Relaxed structures from a DFT study of these cases:
- MoCl5 adsorbed on a full inhibitor layer of aniline (bound by aniline + OH* → C6H6N* + H2O; 4.6 per nm²) on hydroxylated monoclinic HfO2(-111), with 2.3 terminal OH and 2.3 bridging OH per nm²
- the reaction [C6H6N]* + MoCl5 → Cl* + [C6H6N]MoCl4 at a full inhibitor layer of aniline (bound by aniline + OH* → C6H6N* + H2O; 4.6 per nm²) on hydroxylated monoclinic HfO2(-111), with 2.3 terminal OH and 2.3 bridging OH per nm²
- the reaction MoCl5 → MoCl4* + Cl* at a full inhibitor layer of aniline (bound by aniline + OH* → C6H6N* + H2O; 4.6 per nm²) on hydroxylated monoclinic HfO2(-111), with 2.3 terminal OH and 2.3 bridging OH per nm²
- MoCl5 adsorbed on a full inhibitor layer of aniline (bound by aniline + OH* → C6H6N* + H2O; 4.6 per nm²), less one molecule per cell, on hydroxylated monoclinic HfO2(-111), with 2.3 terminal OH and 2.3 bridging OH per nm²
- the reaction [C6H6N]* + MoCl5 → Cl* + [C6H6N]MoCl4 at a full inhibitor layer of aniline (bound by aniline + OH* → C6H6N* + H2O; 4.6 per nm²), less one molecule per cell, on hydroxylated monoclinic HfO2(-111), with 2.3 terminal OH and 2.3 bridging OH per nm²
- the reaction MoCl5 → MoCl4* + Cl* at a full inhibitor layer of aniline (bound by aniline + OH* → C6H6N* + H2O; 4.6 per nm²), less one molecule per cell, on hydroxylated monoclinic HfO2(-111), with 2.3 terminal OH and 2.3 bridging OH per nm²
- the reaction O-H* + MoCl5 → O-MoCl4* + HCl at a full inhibitor layer of aniline (bound by aniline + OH* → C6H6N* + H2O; 4.6 per nm²), less one molecule per cell, on hydroxylated monoclinic HfO2(-111), with 2.3 terminal OH and 2.3 bridging OH per nm²

They can include metastable forms and reference structures, such as a clean host or a free molecule. Learned potentials proposed many of the starting structures, and made any amorphous part.

A slab (C36Cl5H42Hf36MoN6O72, net moment 1 μB), relaxed in r2SCAN+rVV10 with the first 45 atoms held:
198
Lattice="11.8704 0 0 -4.9449 11.0328 0 0 0 32.5" pbc="T T F"
H 5.751 0.775 6.004
H 0.148 4.439 6
H 6.411 8.122 6.001
O 6.536 0.742 6.556
O 0.933 4.409 6.553
O 7.196 8.091 6.554
H 7.313 2.317 6.789
H 1.708 5.995 6.787
H -3.897 9.674 6.787
O 7.827 3.063 7.194
O 2.221 6.74 7.193
O -3.384 10.418 7.194
O 10.59 0.437 7.717
O 4.985 4.115 7.717
O -0.62 7.793 7.717
O 4.18 0.523 7.891
O -1.425 4.201 7.891
O 4.84 7.878 7.891
O 1.743 1.992 8.309
Hf 9.5 2.307 8.263
O 8.008 5.67 8.308
Hf 3.895 5.984 8.263
O 2.403 9.348 8.307
Hf -1.71 9.662 8.263
Hf 6.26 0.164 8.485
O 8.253 0.694 8.528
Hf 3.756 2.563 8.468
Hf 0.655 3.841 8.484
O 2.648 4.372 8.528
Hf -1.849 6.241 8.467
Hf 6.92 7.519 8.484
O -2.957 8.05 8.527
Hf 4.416 9.918 8.467
Hf 0.508 0.409 8.787
Hf 6.774 4.087 8.787
Hf 1.168 7.764 8.787
O 5.817 2.115 9.188
O 0.213 5.793 9.187
O 6.478 9.47 9.187
O -0.555 2.245 9.378
O 5.71 5.923 9.378
O 0.105 9.6 9.378
O 8.502 3.201 9.729
O 2.897 6.879 9.728
O -2.708 10.556 9.728
O 3.705 2.785 10.435
O -1.901 6.463 10.434
O 4.364 10.14 10.435
O 6.62 0.152 10.786
O 1.014 3.829 10.786
O 7.279 7.506 10.785
O 0.203 0.302 10.942
O 6.469 3.979 10.943
O 0.864 7.657 10.942
Hf 5.492 1.977 11.293
Hf -0.112 5.655 11.292
Hf 6.153 9.333 11.293
Hf -0.264 2.285 11.548
Hf 6.002 5.962 11.549
Hf 0.397 9.64 11.548
O 4.221 0.411 11.587
O -1.385 4.089 11.586
O 4.881 7.767 11.588
O 9.637 1.679 11.712
Hf 8.512 3.495 11.747
O 4.032 5.356 11.712
Hf 2.907 7.172 11.748
O -1.572 9.034 11.713
Hf -2.699 10.85 11.748
Hf 8.36 0.117 12
Hf 2.754 3.796 12
Hf -2.852 7.474 11.999
O 1.774 1.799 12.341
O 8.04 5.476 12.342
O 2.435 9.154 12.343
O 7.236 1.951 12.503
O 1.631 5.628 12.501
O -3.974 9.306 12.498
O 4.535 2.957 12.859
O -1.07 6.635 12.859
O 5.193 10.312 12.86
O -0.227 2.631 13.577
O 6.039 6.307 13.577
O 0.436 9.987 13.578
O 8.812 3.537 13.906
O 3.205 7.214 13.907
O -2.399 10.892 13.906
O 2.421 3.671 14.112
O -3.184 7.349 14.112
O 3.081 11.027 14.115
Hf 1.486 1.683 14.492
Hf 7.751 5.363 14.493
Hf 2.145 9.038 14.493
Hf 7.631 1.973 14.803
Hf 4.501 3.209 14.818
Hf 2.024 5.649 14.81
Hf -1.104 6.888 14.818
Hf -3.582 9.326 14.812
Hf 5.162 10.564 14.821
O 0.238 0.126 14.916
O 5.663 1.394 14.862
O 6.507 3.801 14.922
O 0.056 5.073 14.861
O 0.9 7.479 14.923
O 6.319 8.751 14.856
Hf -1.25 3.496 15.038
Hf 5.014 7.174 15.037
Hf -0.592 10.849 15.037
O 9.703 1.555 15.336
O 4.103 5.229 15.331
O -1.499 8.907 15.327
O 3.27 1.653 15.539
O -2.336 5.331 15.54
O 3.927 9.008 15.541
N 0.42 2.715 16.268
N 6.676 6.395 16.273
N 1.069 10.067 16.278
H 1.014 3.537 16.429
H 7.271 7.215 16.44
H 1.666 10.886 16.438
N 2.008 5.468 16.945
N -3.601 9.145 16.933
N 7.609 1.795 16.95
H 5.35 3.208 17.031
H 6.005 10.568 17.046
H -0.279 6.849 17.057
H 8.504 1.461 17.297
H 2.909 5.144 17.284
H -2.705 8.815 17.278
H 2.171 1.228 17.646
C 0.235 2.136 17.568
H 8.439 4.925 17.646
C 6.49 5.803 17.569
C 0.896 9.479 17.577
H 2.863 8.64 17.656
C 5.454 2.486 17.838
H 10.148 3.004 17.84
H 4.522 6.646 17.844
H -1.091 10.277 17.848
C -0.142 6.141 17.871
C 6.125 9.85 17.855
C 6.688 1.825 17.971
C 1.098 5.492 17.982
C 7.35 9.178 17.967
C 1.253 1.415 18.19
C 7.514 5.089 18.186
C 1.936 8.791 18.198
C -0.939 2.387 18.281
C 5.312 6.035 18.281
C -0.286 9.691 18.29
H 3.555 2.948 18.688
H 4.246 10.338 18.742
C 4.493 2.428 18.829
H -2.032 6.583 18.755
C -1.085 6.074 18.881
C 5.18 9.806 18.867
C 6.939 1.189 19.206
C 1.374 4.858 19.212
C 7.61 8.534 19.192
H 2.342 4.388 19.347
H -3.304 8.041 19.328
H 7.902 0.715 19.362
C 1.107 0.976 19.501
C 7.37 4.636 19.492
C 1.805 8.345 19.508
C 10.785 1.944 19.587
C 5.165 5.571 19.581
C -0.419 9.238 19.595
H 1.914 0.425 19.97
C 4.741 1.748 20.017
H 8.185 4.096 19.962
H 2.632 7.823 19.976
C 5.436 9.123 20.049
H 9.879 2.172 20.136
C -0.814 5.396 20.064
H 4.25 5.78 20.125
H -1.336 9.433 20.14
C -0.06 1.238 20.206
C 5.988 1.153 20.205
C 0.441 4.814 20.23
C 6.197 4.872 20.196
C 6.677 8.513 20.213
C 0.631 8.568 20.213
H 3.995 1.721 20.801
H 4.698 9.1 20.841
H -1.549 5.347 20.857
H 6.214 0.654 21.138
H 6.912 7.998 21.137
H -0.177 0.901 21.228
H 0.679 4.304 21.157
H 6.087 4.51 21.211
H 0.529 8.217 21.233
Cl 8.838 0.646 22.343
Cl 8.498 4.582 22.886
Cl -0.861 2.705 23.491
Cl 6.368 2.296 23.563
Mo 8.692 2.473 23.674
Cl 8.755 2.203 25.874

A slab (C36Cl5H42Hf36MoN6O72, net moment 1 μB), relaxed in r2SCAN+rVV10 with the first 45 atoms held:
198
Lattice="11.8704 0 0 -4.9449 11.0328 0 0 0 32.5" pbc="T T F"
H 5.751 0.775 6.004
H 0.148 4.439 6
H 6.411 8.122 6.001
O 6.536 0.742 6.556
O 0.933 4.409 6.553
O 7.196 8.091 6.554
H 7.313 2.317 6.789
H 1.708 5.995 6.787
H -3.897 9.674 6.787
O 7.827 3.063 7.194
O 2.221 6.74 7.193
O -3.384 10.418 7.194
O 10.59 0.437 7.717
O 4.985 4.115 7.717
O -0.62 7.793 7.717
O 4.18 0.523 7.891
O -1.425 4.201 7.891
O 4.84 7.878 7.891
O 1.743 1.992 8.309
Hf 9.5 2.307 8.263
O 8.008 5.67 8.308
Hf 3.895 5.984 8.263
O 2.403 9.348 8.307
Hf -1.71 9.662 8.263
Hf 6.26 0.164 8.485
O 8.253 0.694 8.528
Hf 3.756 2.563 8.468
Hf 0.655 3.841 8.484
O 2.648 4.372 8.528
Hf -1.849 6.241 8.467
Hf 6.92 7.519 8.484
O -2.957 8.05 8.527
Hf 4.416 9.918 8.467
Hf 0.508 0.409 8.787
Hf 6.774 4.087 8.787
Hf 1.168 7.764 8.787
O 5.817 2.115 9.188
O 0.213 5.793 9.187
O 6.478 9.47 9.187
O -0.555 2.245 9.378
O 5.71 5.923 9.378
O 0.105 9.6 9.378
O 8.502 3.201 9.729
O 2.897 6.879 9.728
O -2.708 10.556 9.728
O 3.705 2.785 10.434
O -1.902 6.466 10.435
O 4.365 10.141 10.435
O 6.62 0.155 10.785
O 1.011 3.828 10.786
O 7.281 7.506 10.787
O 0.203 0.3 10.943
O 6.47 3.978 10.943
O 0.863 7.659 10.942
Hf 5.493 1.977 11.291
Hf -0.117 5.659 11.296
Hf 6.156 9.332 11.294
Hf -0.264 2.284 11.547
Hf 6.003 5.964 11.548
Hf 0.396 9.642 11.549
O 4.219 0.413 11.583
O -1.386 4.088 11.588
O 4.883 7.767 11.583
O 9.634 1.678 11.711
Hf 8.512 3.496 11.747
O 4.033 5.357 11.709
Hf 2.908 7.175 11.745
O -1.571 9.035 11.719
Hf -2.699 10.848 11.749
Hf 8.361 0.116 11.999
Hf 2.753 3.797 11.993
Hf -2.848 7.473 12.008
O 1.775 1.798 12.34
O 8.039 5.476 12.345
O 2.434 9.158 12.339
O 7.232 1.95 12.512
O 1.634 5.63 12.492
O -3.973 9.305 12.503
O 4.539 2.961 12.856
O -1.08 6.627 12.864
O 5.192 10.308 12.862
O -0.231 2.621 13.576
O 6.037 6.307 13.578
O 0.441 10.007 13.576
O 8.803 3.529 13.903
O 3.218 7.219 13.898
O -2.398 10.896 13.911
O 8.028 -0.001 14.115
O 2.419 3.671 14.103
O -3.183 7.348 14.127
Hf 1.486 1.687 14.49
Hf 7.748 5.361 14.495
Hf 2.148 9.04 14.485
Hf 7.624 1.973 14.798
Hf 4.499 3.219 14.81
O 0.053 5.07 14.839
Hf 2.027 5.654 14.789
Hf -1.108 6.879 14.837
Hf -3.578 9.33 14.824
Hf 5.164 10.564 14.823
O 0.236 0.131 14.91
O 5.66 1.403 14.874
O 6.508 3.798 14.949
O 0.898 7.486 14.858
O 6.323 8.752 14.863
Hf -1.251 3.498 15.033
Hf 5.014 7.177 15.041
Hf -0.592 10.85 15.039
O 9.691 1.558 15.349
O 4.098 5.229 15.323
O -1.494 8.912 15.336
O 3.272 1.664 15.543
O -2.344 5.312 15.537
O 3.927 9.009 15.539
N 0.407 2.725 16.276
N 6.679 6.388 16.271
N 1.084 10.078 16.273
H 0.996 3.552 16.437
H 1.682 10.9 16.411
H 7.277 7.203 16.451
N 1.965 5.533 16.909
H -0.131 7.173 16.892
N -3.597 9.184 16.947
N 7.608 1.757 16.975
H 6.018 10.6 17.015
H 5.239 3 17.137
H 8.523 1.427 17.272
H 2.819 5.169 17.32
H -2.697 8.886 17.308
H 2.224 1.31 17.63
C 0.248 2.129 17.573
C 6.469 5.789 17.559
C -0.188 6.389 17.647
C 0.904 9.534 17.59
H 8.429 4.937 17.692
H 2.821 8.584 17.669
H 4.479 6.596 17.775
C 6.106 9.869 17.816
H 10.137 2.925 17.872
C 0.965 5.618 17.863
H -1.04 10.434 17.857
C 6.759 1.779 18.045
C 5.48 2.372 17.987
C 7.332 9.207 17.964
C 1.302 1.45 18.182
C 7.487 5.092 18.206
C 5.268 6.004 18.237
C 1.909 8.795 18.215
C -0.926 2.332 18.301
H -2.109 6.998 18.342
C -0.263 9.815 18.305
C -1.232 6.4 18.557
H 4.178 10.305 18.617
C 5.119 9.798 18.786
H 3.643 2.793 18.992
C 4.612 2.313 19.059
C 1.058 4.948 19.094
C 7.554 8.563 19.197
C 7.139 1.2 19.283
H 1.954 4.375 19.314
H 8.135 0.782 19.371
H -3.361 8.084 19.378
C 1.188 0.999 19.492
C 7.317 4.655 19.515
C 5.095 5.554 19.538
C 1.749 8.352 19.523
C 10.832 1.88 19.608
C -0.423 9.367 19.608
C -1.146 5.689 19.744
H 2.025 0.486 19.954
H 8.125 4.128 20.01
C 0.028 4.995 20.019
H 2.537 7.776 19.995
C 5.334 9.108 19.97
H 4.163 5.756 20.054
H -1.335 9.599 20.148
C 0.02 1.212 20.212
C 4.986 1.675 20.242
H 9.927 2.082 20.169
C 6.126 4.887 20.189
C 6.579 8.52 20.179
C 0.586 8.635 20.225
C 6.274 1.15 20.352
H -1.955 5.717 20.463
H 4.562 9.057 20.728
H 0.141 4.475 20.961
H 4.299 1.619 21.075
H 6.784 8 21.107
H -0.066 0.862 21.233
H 6 4.547 21.208
H 0.464 8.276 21.24
H 6.59 0.687 21.279
Cl 2.379 3.336 21.972
Cl 4.489 6.547 22.887
Cl 1.322 6.111 23.222
Mo 3.224 4.78 23.492
Cl 5.15 3.45 23.553
Cl 2.852 4.506 25.667

A slab (C36Cl5H42Hf36MoN6O72, net moment 1 μB), relaxed in r2SCAN+rVV10 with the first 45 atoms held:
198
Lattice="11.8704 0 0 -4.9449 11.0328 0 0 0 32.5" pbc="T T F"
H 5.751 0.775 6.004
H 0.148 4.439 6
H 6.411 8.122 6.001
O 6.536 0.742 6.556
O 0.933 4.409 6.553
O 7.196 8.091 6.554
H 7.313 2.317 6.789
H 1.708 5.995 6.787
H -3.897 9.674 6.787
O 7.827 3.063 7.194
O 2.221 6.74 7.193
O -3.384 10.418 7.194
O 10.59 0.437 7.717
O 4.985 4.115 7.717
O -0.62 7.793 7.717
O 4.18 0.523 7.891
O -1.425 4.201 7.891
O 4.84 7.878 7.891
O 1.743 1.992 8.309
Hf 9.5 2.307 8.263
O 8.008 5.67 8.308
Hf 3.895 5.984 8.263
O 2.403 9.348 8.307
Hf -1.71 9.662 8.263
Hf 6.26 0.164 8.485
O 8.253 0.694 8.528
Hf 3.756 2.563 8.468
Hf 0.655 3.841 8.484
O 2.648 4.372 8.528
Hf -1.849 6.241 8.467
Hf 6.92 7.519 8.484
O -2.957 8.05 8.527
Hf 4.416 9.918 8.467
Hf 0.508 0.409 8.787
Hf 6.774 4.087 8.787
Hf 1.168 7.764 8.787
O 5.817 2.115 9.188
O 0.213 5.793 9.187
O 6.478 9.47 9.187
O -0.555 2.245 9.378
O 5.71 5.923 9.378
O 0.105 9.6 9.378
O 8.502 3.201 9.729
O 2.897 6.879 9.728
O -2.708 10.556 9.728
O 3.705 2.785 10.435
O -1.901 6.464 10.434
O 4.364 10.141 10.435
O 6.621 0.153 10.786
O 1.013 3.83 10.786
O 7.28 7.506 10.786
O 0.203 0.302 10.942
O 6.469 3.979 10.943
O 0.864 7.657 10.942
Hf 5.493 1.977 11.293
Hf -0.115 5.657 11.294
Hf 6.153 9.333 11.295
Hf -0.264 2.285 11.548
Hf 6.002 5.963 11.549
Hf 0.397 9.641 11.549
O 4.221 0.412 11.583
O -1.386 4.089 11.585
O 4.881 7.766 11.585
O 9.637 1.679 11.714
Hf 8.511 3.496 11.748
O 4.031 5.356 11.711
Hf 2.908 7.174 11.746
O -1.571 9.034 11.714
Hf -2.698 10.849 11.748
Hf 8.362 0.117 12.002
Hf 2.755 3.795 11.996
Hf -2.85 7.473 12.002
O 1.775 1.799 12.339
O 8.039 5.477 12.343
O 2.434 9.156 12.341
O 7.235 1.951 12.506
O 1.631 5.63 12.502
O -3.972 9.305 12.498
O 4.534 2.956 12.86
O -1.075 6.631 12.861
O 5.19 10.307 12.862
O -0.225 2.634 13.575
O 6.037 6.306 13.578
O 0.437 9.996 13.577
O 8.808 3.536 13.905
O 3.209 7.215 13.9
O -2.393 10.895 13.905
O 2.419 3.672 14.11
O -3.184 7.348 14.117
O 3.082 11.029 14.118
Hf 1.487 1.685 14.487
Hf 7.748 5.363 14.496
Hf 2.145 9.041 14.49
Hf 7.629 1.974 14.805
Hf 4.499 3.212 14.818
Hf 2.025 5.653 14.79
Hf -1.108 6.884 14.826
Hf -3.577 9.329 14.811
Hf 5.161 10.562 14.827
O 0.239 0.13 14.892
O 5.66 1.4 14.865
O 6.503 3.804 14.925
O 0.054 5.075 14.853
O 0.9 7.483 14.899
O 6.322 8.751 14.855
Hf -1.253 3.498 15.034
Hf 5.015 7.178 15.038
Hf -0.591 10.852 15.04
O 9.705 1.556 15.337
O 4.092 5.232 15.333
O -1.497 8.908 15.331
O 3.268 1.657 15.543
O -2.341 5.324 15.543
O 3.926 9.003 15.538
N 0.413 2.724 16.272
N 6.675 6.395 16.277
N 1.079 10.077 16.273
H 1.009 3.546 16.423
H 7.274 7.213 16.446
H 1.675 10.898 16.427
N 1.978 5.5 16.937
N -3.607 9.186 16.934
N 7.61 1.807 16.952
H -0.196 7.038 16.978
H 6.088 10.71 16.957
H 5.333 3.202 17.053
H 8.508 1.476 17.29
H 2.852 5.144 17.311
H -2.725 8.858 17.314
C 0.234 2.155 17.577
C 6.461 5.818 17.574
C 0.895 9.507 17.579
H 2.187 1.285 17.664
H 8.408 4.938 17.714
H 2.837 8.611 17.667
C 6.108 9.96 17.746
H 10.131 2.988 17.839
C -0.172 6.282 17.76
H 4.484 6.657 17.786
H -1.07 10.362 17.839
C 5.461 2.494 17.868
C 1.025 5.559 17.928
C 7.3 9.243 17.927
C 6.7 1.84 17.985
C 1.264 1.458 18.205
C 7.472 5.117 18.23
C 1.914 8.791 18.205
C -0.946 2.389 18.285
C 5.264 6.055 18.252
C -0.282 9.756 18.287
H 4.188 10.491 18.502
H -2.072 6.832 18.552
C -1.169 6.259 18.717
C 5.098 9.937 18.691
H 3.576 2.958 18.755
C 4.517 2.437 18.877
C 6.976 1.217 19.222
C 1.202 4.899 19.161
C 7.464 8.592 19.164
H 2.131 4.368 19.342
H 7.943 0.75 19.367
H -3.479 8.064 19.361
C 1.122 1.023 19.518
C 7.294 4.69 19.542
C 1.761 8.348 19.513
C 10.781 1.947 19.592
C 5.083 5.616 19.555
C -0.437 9.306 19.59
C -0.996 5.554 19.902
C 5.255 9.243 19.882
H 1.938 0.488 19.992
H 8.095 4.156 20.04
H 2.564 7.798 19.99
C 4.783 1.753 20.059
H 9.866 2.161 20.134
C 0.214 4.9 20.125
H 4.154 5.833 20.072
C 6.465 8.598 20.123
H -1.354 9.521 20.128
C 6.039 1.177 20.235
C -0.052 1.264 20.217
C 6.103 4.937 20.211
C 0.589 8.604 20.214
H 4.465 9.238 20.622
H -1.769 5.557 20.662
H 4.041 1.703 20.844
H 0.381 4.376 21.057
H 6.622 8.074 21.059
H 6.279 0.673 21.164
H -0.163 0.921 21.238
H 5.966 4.606 21.233
H 0.478 8.248 21.231
Cl 2.827 3.797 22.259
Cl 3.764 7.515 22.724
Cl 0.869 6.198 23.249
Mo 3.088 5.564 23.632
Cl 5.324 4.973 23.942
Cl 2.72 5.452 25.828

A slab (C36Cl5H42Hf36MoN6O72, net moment 1 μB), relaxed in r2SCAN+rVV10 with the first 45 atoms held:
198
Lattice="11.8704 0 0 -4.9449 11.0328 0 0 0 32.5" pbc="T T F"
H 5.751 0.775 6.004
H 0.148 4.439 6
H 6.411 8.122 6.001
O 6.536 0.742 6.556
O 0.933 4.409 6.553
O 7.196 8.091 6.554
H 7.313 2.317 6.789
H 1.708 5.995 6.787
H -3.897 9.674 6.787
O 7.827 3.063 7.194
O 2.221 6.74 7.193
O -3.384 10.418 7.194
O 10.59 0.437 7.717
O 4.985 4.115 7.717
O -0.62 7.793 7.717
O 4.18 0.523 7.891
O -1.425 4.201 7.891
O 4.84 7.878 7.891
O 1.743 1.992 8.309
Hf 9.5 2.307 8.263
O 8.008 5.67 8.308
Hf 3.895 5.984 8.263
O 2.403 9.348 8.307
Hf -1.71 9.662 8.263
Hf 6.26 0.164 8.485
O 8.253 0.694 8.528
Hf 3.756 2.563 8.468
Hf 0.655 3.841 8.484
O 2.648 4.372 8.528
Hf -1.849 6.241 8.467
Hf 6.92 7.519 8.484
O -2.957 8.05 8.527
Hf 4.416 9.918 8.467
Hf 0.508 0.409 8.787
Hf 6.774 4.087 8.787
Hf 1.168 7.764 8.787
O 5.817 2.115 9.188
O 0.213 5.793 9.187
O 6.478 9.47 9.187
O -0.555 2.245 9.378
O 5.71 5.923 9.378
O 0.105 9.6 9.378
O 8.502 3.201 9.729
O 2.897 6.879 9.728
O -2.708 10.556 9.728
O 3.705 2.78 10.434
O -1.903 6.463 10.434
O 4.365 10.14 10.436
O 6.622 0.157 10.791
O 1.011 3.828 10.783
O 7.278 7.507 10.787
O 0.201 0.3 10.943
O 6.471 3.976 10.943
O 0.862 7.657 10.94
Hf 5.491 1.978 11.293
Hf -0.115 5.657 11.293
Hf 6.153 9.333 11.299
Hf -0.263 2.283 11.549
Hf 6 5.963 11.549
Hf 0.398 9.639 11.548
O 4.223 0.413 11.596
O -1.386 4.089 11.585
O 4.881 7.766 11.588
O 9.635 1.677 11.715
Hf 8.516 3.499 11.744
O 4.03 5.358 11.704
Hf 2.906 7.173 11.748
O -1.573 9.035 11.709
Hf -2.7 10.849 11.748
Hf 8.367 0.106 12.004
Hf 2.751 3.799 11.995
Hf -2.852 7.475 12.002
O 1.776 1.799 12.336
O 8.037 5.478 12.339
O 2.434 9.153 12.343
O 7.241 1.95 12.522
O 1.629 5.628 12.494
O -3.973 9.307 12.5
O 4.539 2.976 12.85
O -1.075 6.637 12.86
O 5.187 10.302 12.873
O -0.221 2.635 13.573
O 6.034 6.302 13.578
O 0.428 9.961 13.576
O 8.804 3.542 13.899
O 3.2 7.212 13.904
O -2.4 10.899 13.91
O 2.421 3.667 14.102
O -3.192 7.345 14.113
O 3.071 11.016 14.123
Hf 1.491 1.689 14.489
Hf 7.745 5.366 14.492
Hf 2.137 9.029 14.501
O 5.654 1.385 14.795
Hf 7.632 1.966 14.755
Hf 4.511 3.216 14.806
O 0.047 5.073 14.846
Hf 2.018 5.645 14.804
Hf -1.112 6.885 14.824
Hf -3.589 9.326 14.816
Hf 5.154 10.558 14.845
O 0.233 0.132 14.895
O 6.512 3.792 14.925
O 0.893 7.474 14.923
O 6.313 8.743 14.858
Hf -1.251 3.493 15.035
Hf 5.006 7.17 15.041
Hf -0.594 10.85 15.021
O 9.69 1.565 15.299
O 4.098 5.226 15.316
O -1.518 8.906 15.336
O -2.344 5.325 15.539
O 3.914 8.993 15.546
O 3.29 1.667 15.552
N 0.425 2.725 16.261
N 6.649 6.369 16.294
N 1.037 10.065 16.288
H 1.011 3.554 16.418
H 7.249 7.177 16.499
H 1.624 10.891 16.465
N 1.983 5.453 16.919
N -3.66 9.159 16.931
H -0.234 6.948 17.042
H 6.08 10.765 16.983
Cl 7.439 1.774 17.218
H 2.861 5.087 17.27
H -2.792 8.814 17.331
C 6.466 5.685 17.545
H 2.284 1.329 17.573
C 0.292 2.111 17.552
H 8.468 4.933 17.636
C 0.828 9.516 17.598
H 2.755 8.591 17.726
C 6.053 9.968 17.728
C -0.154 6.2 17.829
H 4.447 6.387 17.821
H -1.137 10.386 17.822
H 10.142 2.805 17.857
C 1.046 5.483 17.94
C 7.215 9.2 17.897
C 1.361 1.428 18.13
C 7.515 4.995 18.148
C 5.253 5.783 18.23
C 1.825 8.791 18.247
C -0.885 2.265 18.283
C -0.354 9.794 18.293
H 4.166 10.596 18.508
H -2.031 6.724 18.699
C 5.028 9.957 18.663
C -1.118 6.156 18.824
C 1.263 4.787 19.144
C 7.327 8.475 19.097
H 2.184 4.223 19.258
H 8.226 7.895 19.279
C 1.243 0.899 19.408
C 7.356 4.413 19.399
C 5.089 5.192 19.477
C 10.879 1.753 19.567
C 1.644 8.352 19.554
C -0.539 9.345 19.595
H 2.069 0.333 19.824
H 8.188 3.878 19.843
C 5.137 9.193 19.816
H 4.148 5.309 20.003
C -0.903 5.431 19.988
H 2.432 7.785 20.038
C 6.309 8.474 20.037
C 0.072 1.062 20.134
H 9.958 1.875 20.125
C 6.141 4.499 20.066
C 0.312 4.771 20.15
H -1.472 9.551 20.11
C 0.464 8.624 20.233
Cl 7.311 0.902 20.469
H 4.348 9.205 20.558
H -1.657 5.403 20.766
H 6.43 7.897 20.946
H 6.019 4.045 21.043
H -0.039 0.618 21.115
H 0.508 4.209 21.056
H 0.319 8.266 21.244
H 4.963 0.655 21.384
H 2.811 1.288 21.678
N 5.218 0.455 22.35
Mo 7.176 0.436 22.669
C 2.872 0.888 22.683
Cl 9.515 0.709 22.889
H 0.804 1.229 23.121
C 4.113 0.423 23.166
Cl 2.3 9.328 23.345
C 1.753 0.86 23.493
Cl 6.863 2.02 24.247
C -0.749 10.967 24.483
C 1.843 0.362 24.792
H 0.195 10.596 24.858
C -1.881 10.935 25.278
H 0.961 0.335 25.419
H -1.812 10.545 26.286
